| Formula | Symmetry | Case | Functional | Remark | Result |
|---|---|---|---|---|---|
| TiN | Fm-3m | ordered Si-for-Ti substitution (1 per 8 Ti sites), neutral Ti7SiN8 cell of symmetry Fm-3m, in tension along [100], other stresses relaxed | RPBE | - | true stress σ at a tensile strain of 10.6% 26.3 GPa; true stress σ at a tensile strain of 11.2% 26.0 GPa; true stress σ at a tensile strain of 12.5% 24.7 GPa |
| bare GaAs(110) | - | C atom (bonded to 3 H and N; one of 2 alike) of intact adsorbed HNMe2, coverage 0.74 per nm² | r²SCAN+rVV10 | - | C–H bond length 1.09 Å; C–N bond length 1.48 Å; vertical position with respect to the top non-H surface atom prior to adsorption 2.1 Å |
| amorphous In-Ga oxide (In:Ga = 1:2) | - | O atom (bonded to 3 Ga; 2.91 Å from the defect) at an O vacancy (charge 0; the missing O was bonded to 3 Ga; nearest metals Ga at 1.6 Å, Ga at 1.7 Å, Ga at 2.3 Å, Ga at 2.9 Å and Ga at 3.1 Å) | r2SCAN | not checked against measurements; a learned potential made the glass; with the core hole its sign may differ | initial-state O 1s binding energy relative to the average for oxygen in the defect-free film 0.38 eV; initial-state O 1s core-level binding energy shift relative to the same atom in the defect-free structure 0.18 eV |
| rutile GeO2 | P42/mnm | palladium on the germanium site, net spin 0 μB at charge 0 and 1 μB at charge -1 | HSE06 | - | generalized coordinate change ΔQ, charge states 0/-1 1.20 amu^½ Å; maximum atomic displacement between charge states 0 and -1 0.13 Å |
| ZrHfO4 | Pc | complex of lanthanum on the hafnium site and a vacancy on the oxygen sublattice, polar orthorhombic phase, Hf and Zr in alternate (001) planes, charge +2, spin 1/2, on the O site with 2 Hf and 1 Zr at a mean 2.11 Å, about C1 symmetry, nucleus: Zr with 7 O at 2.05 to 2.23 Å, 3.16 Å from the atom with the most spin | DD-PBE0 on HSE06 geometries | the defect's images may have set the spin's place | quadrupole interaction constant eQV_zz/h for zirconium-91 16.3 MHz; N↑ − N↓ in the atom's Voronoi cell -0.005 electrons |
| Si(110) surface with its remaining dangling bonds terminated by H | - | reaction C2H4(g) → C2H4* (addition to dangling bonds; one C atom bonds to each site) at two top atoms that face each other across a trough (bare Ge and bare Ge), 1.25 nm² cell | r²SCAN+rVV10 | - | TS bond distance C-Ge, shorter of the two bonds formed in the reaction 2.35 Å; TS bond distance C-Ge, longer of the two bonds formed in the reaction 3.34 Å; lower limit of the transition-state imaginary frequency 154 cm-1 |
| Pt | Fm-3m | Ru solute substituting for Pt at the 60° dislocation with Burgers vector 1/2⟨110⟩, Burgers vector 1/2⟨110⟩, line along ⟨110⟩, glide plane (111), one defect per 8.3 Å of line | RPBE on PBEsol geometries | the same calculation in r2SCAN missed its lab check in other metals; only the best place tried, as it's hardly bound or is repelled | Eb to the dislocation, positive if attractive 0.01 eV |
| gas-phase ligand exchange Ir(CH2CHCHCH2)Cp + Al(CH3)3 → Ir(CH2CHCHCH2)(CH3) + Al(CH3)2Cp | - | - | PW6B95-D3(BJ)//ωB97X-D3(BJ) | not checked against measurements | singlet TS enthalpy at 298 K with respect to the isolated reactants (step 2 of 2) 75.9 kJ mol⁻¹ |